formula & theory & remark & gate insulator density ρ_ins [g/cm³] & high-frequency dielectric constant of the insulator \\
\hline
GaN/amorphous Al0.6Si0.4O1.7 interface & DFT-r2SCAN & a learned potential made the glass & 2.42 & 2.31 \\
GaN/amorphous Ga0.8Zr0.2O1.6 interface & DFT-r2SCAN & a learned potential made the glass & 4.92 & 3.56 \\
4H-SiC/amorphous Ba2La2O5 interface & DFT-r2SCAN & a learned potential made the glass & 5.27 & 3.67 \\
4H-SiC/amorphous P0.5Zr0.5O1.37N0.59 interface & DFT-r2SCAN & a learned potential made the glass & 3.63 & 3.59 \\
GaN/amorphous Al0.7La0.3O1.5 interface & DFT-r2SCAN & a learned potential made the glass & 4.08 & 3.09 \\
GaN/amorphous SixZr1−xO2 (x = 0.8) interface & DFT-r2SCAN & a learned potential made the glass & 2.63 & 2.40 \\
amorphous Al0.6Zr0.4O1.7 on 4H-SiC & DFT-r2SCAN & a learned potential made the glass & 4.01 & 3.43 \\
GaN/amorphous Al0.8Nd0.2O0.91N0.39 interface & DFT-r2SCAN & a learned potential made the glass & 3.97 & 3.55 \\
GaN/amorphous Al2Si2O7 interface & DFT-r2SCAN & a learned potential made the glass & 2.38 & 2.26 \\
GaN/amorphous SixGe1−xO2 (x = 0.8) interface & DFT-r2SCAN & a learned potential made the glass & 2.53 & 2.20 \\
4H-SiC/amorphous BaTiO3 interface & DFT-r2SCAN & a learned potential made the glass & 4.27 & 3.42 \\
amorphous Si0.5Y0.5O1.07N0.46 on 4H-SiC & DFT-r2SCAN & a learned potential made the glass & 4.00 & 3.57 \\
4H-SiC/amorphous La0.9Y0.1O1.5 interface & DFT-r2SCAN & a learned potential made the glass & 5.86 & 4.10 \\
4H-SiC/amorphous Al0.5La0.5O0.91N0.39 interface & DFT-r2SCAN & a learned potential made the glass & 4.84 & 4.09 \\
4H-SiC/amorphous Sc0.5Y0.5O1.09N0.27 interface & DFT-r2SCAN & a learned potential made the glass & 4.33 & 4.49 \\
4H-SiC/amorphous Al0.7Si0.3N1.1 interface & DFT-r2SCAN & a learned potential made the glass & 2.84 & 4.03 \\